Simulation summary

With r²SCAN, we obtain for the (010) surface of NbCrTe5 [P21/m] (9.3 Å film) a net spin moment of 0.4 μB per atom. With PET-OMAD-S (machine-learned potential), we obtain for monoclinic AuAsTe [Cm, no. 8] a VRH shear modulus G of 22.35 GPa, an E_Hill of 58.07 GPa, a Poisson's ratio from the Hill-averaged bulk and shear moduli of 0.299, a polycrystalline longitudinal sound velocity of 2.864 km s⁻¹, a transverse acoustic velocity v_T in polycrystalline form of 1.534 km s⁻¹ and a θ_D from the mean sound velocity of 178.6 K. With PBEsol+DMFT, we obtain for Mg_Al in cubic Mn2CoAl [F-43m, no. 216] (on 1 of 8 sublattice sites) a maximum dynamically screened moment of a d shell in the paramagnetic state of 3.208 μB and a maximum instantaneous local moment of a d shell of 3.450 μB. With vdW-DF-C09, we obtain for the rhombohedral Ag5Al2(10-11) surface [R-3m, no. 166] (12.5 Å thick film) (remark: doubtful: it includes the strain energy of another functional's geometry) a surface formation energy of 1.4 J/m2.